Crystal	Symmetry	Method	C11 [GPa]	C12 [GPa]	C13 [GPa]	C33 [GPa]	C44 [GPa]
AgI3	R-3m	optB88-vdW	26.38	15.45	25.06	88.35	-2.98